Computed values

According to harmonic transition-state theory on optB88-vdW//rev-vdW-DF2, surface decomposition of CH3CH* to CH3C* + H* on the Al termination of Ni2Al3(10-11) (remark: the same calculation in rev-vdW-DF2 missed its lab check on barriers) has a log10 of the forward rate constant in s⁻¹ (200 °C) of -0.2, a log10 of the forward rate constant in s⁻¹ (300 °C) of 2.2, a log10 of the forward rate constant in s⁻¹ (400 °C) of 3.9 and a log10 of the backward rate constant in s⁻¹ (300 °C, per site at unit coverages) of -3.3.